Computed values

DFT-r2SCAN predicts that W2O3Br4 in C2/m has a density of 5.65 g/cm³, an energy above competing phases of 12 meV/atom, a cohesive energy of 4.69 eV/atom and a states at Fermi level of 0.24 per eV per atom.

HSE06, of the electrons alone, at long wavelengths gives LuBi$_{2}$O$_{4}$Cl in P4/mmm a birefringence of 0.134 and a refractive index of 2.190.